[DFT (r2SCAN)] TiMo3CN3 (P3m1), +1.6% biaxial strain in the (0001) plane, other dimensions held: average DOS within approximately ±0.2 eV of the Fermi level = 0.334 states/eV per atom, strain energy per atom = 12.09 meV atom⁻¹, mean in-plane stress (negative in compression) = 11.82 GPa
[r2SCAN+rVV10] monoclinic GeMoSi3Ti3 (Pm): average DOS within approximately ±0.2 eV of the Fermi level = 0.495 states/eV per atom